1. Ga-Y co-doped wurtzite AlN with 8.33% Ga and 8.33% Y on the cation sites, cell and ions relaxed to zero stress, single Al$_{40}$Ga$_{4}$Y$_{4}$N$_{48}$ SQS cell: HSE06 (remark: the same calculation in r2SCAN+rVV10 missed its lab check) thickness-mode electromechanical coupling coefficient kt² 7.8 %
2. Ge (Fd-3m) with As on 0.463% of the Ge sites (2.0×10²⁰ cm⁻³), periodic array of neutral dopants, at the undoped r2SCAN lattice, no spin-orbit coupling, conduction band edge taken at L: r2SCAN (remark: the same calculation in HSE06 missed its lab check; the band edge that is followed isn't the host's outermost in this method) theoretical host band gap change from the same number of free electrons alone (jellium countercharge, no dopant atoms) -0.002 eV
3. wurtzite AlN with Ca on 8.33% of the cation sites and Ge on 8.33% of the cation sites, stress-free, one quasi-random Al40Ca4Ge4N48 cell: PBEsol (remark: the same calculation in r2SCAN+rVV10 missed its lab check) thickness-mode electromechanical coupling coefficient kt² 7.3 %
4. α-cristobalite SiO$_{2}$ cut along the (101) plane and hydroxylated to 4.9 Q³ Si–OH groups per nm², etch step (*O)3TiF + HF(g) + H2O(g) → (*O)2TiF2···*OH + H2O(g) (HF adding across the Ti-O back bond, with H2O as the proton's relay; Ti in place of the reacting Si atom), A$_{cell}$ = 1.63 nm²: RPBE//r2SCAN+rVV10 (remark: not checked against measurements; a better way to the gas may need less) energy required to desorb the volatile reaction product 0.41 eV
5. dissociative ionization of gaseous B(CF$_{3}$)Cl$_{2}$ to BCl$_{2}$⁺ + CF$_{3}$ + 2e⁻ by electron impact: r2SCAN-D4//ωB97X-D3(BJ) (remark: not checked against measurements) thermochemical reaction threshold ΔE(0 K) 11.41 eV
6. hcp Pb in No. 194, after r2SCAN structural relaxation: r2SCAN with spin–orbit coupling + Boltzmann transport with a constant mean free path (remark: not checked against measurements) transverse orbital magnetoresistance Δρ/ρ at Bλ = 100 T nm (averaged over three axes) 1.3 %, transverse orbital magnetoresistance Δρ/ρ at Bλ = 1000 T nm (averaged over three axes) 32 %, ordinary (orbital) longitudinal magnetoresistance averaged over three axes at a field–mean-free-path product of 100 T nm 0.59 %, ordinary (orbital) longitudinal magnetoresistance averaged over three axes at a field–mean-free-path product of 1000 T nm 11 %
7. amorphous In-Al-Zn oxide (In:Al:Zn = 3:1:2): r2SCAN (remark: a learned potential made the glass; not checked against measurements) percentage of 4-coordinated In 3 %, percentage of 5-coordinated In 47 %, percentage of 6-coordinated In 48 %, percentage of 7-coordinated In 2 %
8. adlayer of RuCp on Ru/Si-terminated CsCl-type RuSi(110), slab cell with a surface area of 0.97 nm²: RPBE//rev-vdW-DF2 (remark: not checked against measurements) adsorbate formation energy averaged over the layer, 1.0 nm⁻², with chemical potentials set by Ru(s), CH$_{4}$(g) and H$_{2}$(g) 6.50 eV, adsorbate formation energy averaged over the layer, 3.1 nm⁻², with chemical potentials set by Ru(s), CH$_{4}$(g) and H$_{2}$(g) 6.86 eV, adsorbate formation energy averaged over the layer, 4.1 nm⁻², with chemical potentials set by Ru(s), CH$_{4}$(g) and H$_{2}$(g) 7.33 eV
9. a-InGaZnO$_{4}$ (cooling rate 270 K/ps), Ga atom (bonded to 4 O; to 5 O without the defect; 3.12 Å from the defect) at an O vacancy (charge +2; the missing O was bonded to 1 In, 1 Ga and 1 Zn; nearest metals Zn at 2.1 Å, In at 2.5 Å, Ga at 3.0 Å, Ga at 3.1 Å and Ga at 3.5 Å): r2SCAN (remark: not checked against measurements; a learned potential made the glass; without the cell's charged background, about 0.2 eV higher per unit of positive charge; with the core hole its sign may differ) Ga 1s XPS binding energy shift (initial-state approximation) referenced to the mean of all Ga sites in the defect-free film 0.21 eV, initial-state ΔBE(Ga 1s) vs. the same atom without the defect 0.78 eV
10. polar orthorhombic (Pca21) ZrO2 with Ta on 12.5% of the cation sites and compensating vacancies on 3.12% of the cation sites, stress-free, one quasi-random Zr27Ta4O64 cell: r2SCAN+rVV10 effective CN of Ta 6.6, d$_{mean}$(Ta), bond length 2.039 Å, effective CN of Zr 6.7, d$_{mean}$(Zr), bond length 2.141 Å, effective CN of O 3.3, d$_{mean}$(O), bond length 2.123 Å
11. H$_{2}$O on a-Si$_{3}$N$_{4}$ with 4.3 NH$_{2}$ and 4.3 NH per nm², not dissociated, surface concentration 0.86E14 cm-2: ωB97M-V//r2SCAN+rVV10 (remark: not checked against measurements; one small patch, and a learned potential made the glass; the surface is metastable, as it has a lower form) adsorbate binding energy E$_{b}$ (more negative = stronger binding) -0.70 eV
12. Ru in P63/mmc, adsorbed atomic F on the (0001) surface, unreconstructed, with the B step (close-packed, with a triangular microfacet), on the vicinal (01-19) surface with terraces 10.5 Å wide on average, between A and B steps in turn, one F per 8.1 Å of step, with F in the terrace's middle, bonded to 1 Ru of the terrace: PBEsol height relative to the unrelaxed terrace 1.89 Å, d$_{min}$(F-Ru) 1.93 Å
13. an isolated pair of neutral La and Au atoms, lowest electronic state found, relative to the separate atoms: scalar-relativistic Hartree-Fock (remark: not checked against measurements) interatomic potential energy U(r) at r = 0.9 Å 567.4 eV, interatomic potential energy U(r) at r = 1 Å 354.0 eV, interatomic potential energy U(r) at r = 1.1 Å 222.4 eV, interatomic potential energy U(r) at r = 1.2 Å 141.5 eV, interatomic potential energy U(r) at r = 1.3 Å 91.18 eV, interatomic potential energy U(r) at r = 1.4 Å 59.38 eV
14. amorphous InGaZnO_x (In/Ga/Zn molar ratio 2/1/1), O atom (neighbours Zn at 1.89 Å (which has 5 O), Zn at 2.06 Å (5 O), In at 2.14 Å (5 O), In at 2.47 Å (5 O); 2.85 Å from the defect) at interstitial H (charge -1; as H on metal; nearest metals In at 1.8 Å, In at 1.9 Å, Ga at 2.8 Å, In at 3.4 Å and Ga at 3.5 Å): r2SCAN (remark: not checked against measurements; a learned potential made the glass; usually not the lowest form at this charge; without the cell's charged background, about 0.2 eV higher per unit of positive charge; with the core hole its sign may differ) O 1s XPS binding energy shift (initial-state approximation) referenced to the mean of all O sites in the defect-free film -0.69 eV, initial-state ΔBE(O 1s) vs. the same atom without the defect -0.47 eV
15. reaction YCl$_{3}$(OH$_{2}$)(g) + e⁻ → YCl$_{2}$(OH$_{2}$)⁺(g) + Cl(g) + 2e⁻: PBE0-D3(BJ)//ωB97X-D3(BJ) (remark: not checked against measurements) thermochemical reaction threshold ΔE(0 K) 11.20 eV
16. gas-phase ion-pair formation e⁻ + IrH(chd) → Ir(chd)⁺ + H⁻ + e⁻, chd: 1,3-cyclohexadiene: r2SCAN-D4//ωB97X-D3(BJ) (remark: not checked against measurements) thermochemical reaction threshold ΔE(0 K) 9.21 eV
17. amorphous organosilicate dielectric (SiCOH) averaging 0.67 methyl groups per silicon atom (simulated as Si$_{27}$C$_{18}$O$_{45}$H$_{54}$), reaction Si-CH3 + HF → Si-F + CH4 of one molecule with one Si-CH3 bond, one representative site, d(Si–C) = 1.83 Å, attacked Si bound to 3 O + 1 C, leaving C to 3 H + 1 Si, ∠Si–C–X = 108°, 111°, 113°: rev-vdW-DF2 on r2SCAN+rVV10 geometries (remark: the same calculation in r2SCAN+rVV10 missed its lab check on reaction energies; the glass is a bond-switching model) reaction energy ΔE (from the isolated molecule and bare glass, byproduct released as gas, negative if favorable) -1.48 eV
18. H-passivated 4H-SiC(000$\bar{1}$), reaction SiH2(g) + H* → SiH3* (insertion in a surface bond) at a surface C atom, in-plane supercell area 0.98 nm²: r2SCAN+rVV10 Bader partial charge of the reacting carbon atom at the transition state -2.35 e, Bader partial charge of the reacting hydrogen atom at the transition state -0.34 e, Bader partial charge of the reacting silicon atom at the transition state 1.84 e
19. clean Si(100)-p(2×2) with buckled dimers, band of the Si-O stretch of O bonded to Mo and Si (mixed with the Mo-O stretch of O bonded to Mo and Si; one mode per cell) at the reacting site after the step MoO2Cl2 → MoO2Cl* + Cl*, 1.2 nm² per periodic cell: PBEsol (remark: not checked against measurements; the product may have lower forms) I$_{IR}$ per cell (E ⊥ surface) 13 km/mol
20. bare ($\bar{1}$11) surface of monoclinic ZrO$_{2}$, Cl atom (in Cl3Hf; bonded to Hf, and to Zr of the surface; Cl-Hf 2.49 Å, Cl-surface Zr 2.81 Å) of the adsorbed product of the step HfCl4 → HfCl3* + Cl*, at a coverage of 0.75/nm²: PBEsol ΔSCF on r2SCAN+rVV10 geometries (remark: not checked against measurements; the product may have lower forms) ΔE$_{B}$(Cl 2p3/2) relative to Hf-bonded Cl in HfCl$_{4}$ gas -1.92 eV
21. cubic Co in No. 225, free-standing (111) slab, 1.8 nm thick,, 9 ML, T = 300 K, I ∥ [1$\bar{2}$1]: PBEsol (remark: not checked against measurements; a lower magnetic state may have been missed) ballistic conductance per unit width G/W 29.8 G₀/nm, G$_{ballistic}$/A 1.28 ×10¹⁵ S/m², ballistic G/A as a fraction of the bulk value 0.766, ratio of electrical conductivity to that of the bulk for a common constant relaxation time 0.786, majority-spin ballistic conductance fraction G$_{maj}$/(G$_{maj}$ + G$_{min}$) 38 %
22. pristine AlN (10$\bar{1}$0) facet, Cl atom (bonded to Al) of intact adsorbed AlCl3, at a coverage of 1.08/nm²: PBEsol ΔSCF on r2SCAN+rVV10 geometries (remark: not checked against measurements; at best metastable, as a reacted form is lower) ΔE$_{B}$(Cl 2p3/2) relative to Al-bonded Cl in AlCl$_{3}$ gas -1.79 eV
23. polar Pca2₁ phase of HfO$_{2}$ with 6.25 cat.% Yb and compensating vacancies on 1.56% of O sites, stress-free, one Hf$_{30}$Yb$_{2}$O$_{63}$ SQS, most favourable unconstrained ferroelectric reversal path identified in a cell of 32 f.u.: r2SCAN+rVV10 (remark: not checked against measurements) barrier height for polarization switching 53.0 meV per formula unit
24. silyl-transfer reaction AlH(CH$_{3}$)$_{2}$ + Si$_{2}$H$_{6}$ → Al(SiH$_{3}$)(CH$_{3}$)$_{2}$ + SiH$_{4}$ in the gas phase: CCSD(T)//ωB97X-D3(BJ) (remark: not checked against measurements) ΔH of reaction at 298 K -4.2 kJ mol⁻¹
25. amorphous gallium zinc oxide with an atomic Ga:Zn ratio of 1:2, O atom (neighbours Ga at 1.81 Å (which has 4 O), Ga at 1.88 Å (3 O), Zn at 1.93 Å (4 O); 2.65 Å from the defect) at an O vacancy (charge +1; the missing O was bonded to 2 Ga and 2 Zn; nearest metals Ga at 1.7 Å, Zn at 2.4 Å, Zn at 2.7 Å, Ga at 2.9 Å and Zn at 3.3 Å): LAK on r2SCAN geometries (remark: not checked against measurements; a learned potential made the glass; it may ionize in a larger cell; this form is never the stable one in HSE06) one-third of the trace of the ¹⁷O hyperfine tensor -78.0 MHz, principal ¹⁷O HFCC (smallest in magnitude) -66.0 MHz, intermediate-magnitude principal value of the ¹⁷O hyperfine tensor -66.0 MHz, oxygen-17 principal hyperfine parameter A of largest magnitude -101 MHz
26. amorphous MoO3 with 4.1 OH per nm² (a model of molybdenum's native oxide), reaction [C4H9S]* + MoCl5 → Cl* + [C4H9S]MoCl4 at a full inhibitor layer of butanethiol (bound by BuSH + OH* → C4H9S* + H2O; 4.1 per nm²), 1.46 nm² cell, gas at 10 Pa: transition-state theory on HSE06-D3(BJ)//r2SCAN+rVV10 (remark: not checked against measurements; a lower path may exist; from a constrained structure, not a true saddle; one patch of a glass that a learned potential made; with estimated vibrations) log10 of the net rate per site in s⁻¹ at 250 °C, for this reaction in the absence of competing ones -9.8, log10 of the net rate per site in s⁻¹ at 400 °C, for this reaction in the absence of competing ones -7.7, log10 of the net rate per site in s⁻¹ at 550 °C, for this reaction in the absence of competing ones -6.4
27. bare W(110) versus amorphous Si$_{3}$N$_{4}$ with 4.3 NH$_{2}$ and 4.3 NH per nm², initial uptake of tetrakis(dimethylamido)hafnium after the inhibitor trimethoxy(propyl)silane (100 Pa; a layer with a one-molecule gap in each cell wherever it stays), at 10 Pa precursor: transition-state theory on optB88-vdW//r2SCAN+rVV10 (no better than guessing on published processes) (remark: r2SCAN+rVV10 missed its lab check on sticking probabilities; first steps on ideal surfaces, not a film's selectivity; one patch of a glass that a learned potential made; the slab has a lower form; this approach missed its lab check on selectivity) log10 of the ratio of the uptake rate on W(110) to that on Si$_{3}$N$_{4}$ at 150 °C 0.3
28. reaction MoCp2Cl2* + O* → MoCpCl2* + cyclo[CH(O)CHCHCHCH]* on Mo(110): harmonic transition-state theory on RPBE//rev-vdW-DF2 (remark: the barrier may be far too high, as the path may not begin at the reactant's lowest pose; only an estimate, as no saddle converged; further bonds break past the saddle) log10(k$_{f}$/s⁻¹) at 200 °C, per site at unit coverages 4.1, log10(k$_{f}$/s⁻¹) at 300 °C, per site at unit coverages 5.6, log10(k$_{f}$/s⁻¹) at 400 °C, per site at unit coverages 6.7, 300 °C reverse rate constant per site at unit coverages, log10(k/s⁻¹) -3.1
29. amorphous HfO2 with 6.7 OH per nm², reaction [C6H13S]* + Hf(NMe2)4 → NMe2* + [C6H13S]Hf(NMe2)3 (Hf(NMe2)4 = tetrakis(dimethylamido)hafnium) at a full inhibitor layer of hexanethiol (bound by HexSH + OH* → C6H13S* + H2O; 4.2 per nm²), 1.19 nm² cell, gas at 10 Pa: transition-state theory on optB88-vdW//r2SCAN+rVV10 (remark: not checked against measurements; from a constrained structure, not a true saddle; in the adsorbed product the ligand only bridges to the surface; one patch of a glass that a learned potential made; the constraint may raise the top; the products lie above the transition state; the separated products may be too high; with estimated vibrations) log10 of the net rate per site in s⁻¹ at 150 °C, for this reaction in the absence of competing ones -21.9, log10 of the net rate per site in s⁻¹ at 250 °C, for this reaction in the absence of competing ones -19.2, log10 of the net rate per site in s⁻¹ at 350 °C, for this reaction in the absence of competing ones -17.4
30. amorphous Y2O3, one H2O molecule, at one cell's lowest site, centred 2.41 Å from the nearest atom of the undisturbed glass, closest contact H to O 1.55 Å: r2SCAN on r2SCAN+rVV10 geometries (remark: not checked against measurements; a learned potential made the glass; for the intact gas, which may also react with the glass) incorporation energy relative to the isolated gas species (negative if bound) -0.86 eV
31. Si(GeH$_{3}$)(SiH$_{3}$)(OH)-SiH$_{3}$ + H$_{2}$O$_{2}$ reaction in water (Si-Si bond oxidation, SiGe cluster model), microsolvated by 3 additional H2O, c(etchant) = 1 mol/L, oxidation in multiple steps: PBE0-D3(BJ)/SMD//B3LYP-D4 (remark: this method missed its lab check) Δ‡G at 25 °C (greatest increase from the reactants or any preceding local minimum) 91.1 kJ mol⁻¹, log10 of the pseudo-first-order Eyring rate constant per bond in s⁻¹ at 25 °C and 1 mol/L etchant -3.2
32. amorphous indium zinc oxide with an atomic In:Zn ratio of 1:2, O atom (bonded to 3 Zn at 1.85 to 1.94 Å), melt-quench model no. 2, without defects: r2SCAN with semicore states (remark: such values missed their lab check; a learned potential made the glass) oxygen-17 quadrupolar coupling C_Q 4.59 MHz